First-principles data

r2SCAN run on am-InGaZnO4, Zn atom (bonded to 4 O; 3.64 Å from the defect) at interstitial H (charge -1; as a hydroxyl; nearest metals In at 2.5 Å, Ga at 2.6 Å, Ga at 2.7 Å, In at 2.8 Å and Ga at 2.9 Å) (remark: such values missed their lab check; a learned potential made the glass; metals trap two of the electrons, and in HSE06 such forms are almost never as stable as charge +1) finished: quadrupole coupling C_Q of ⁶⁷Zn = -22.2 MHz, field-gradient asymmetry η = 0.89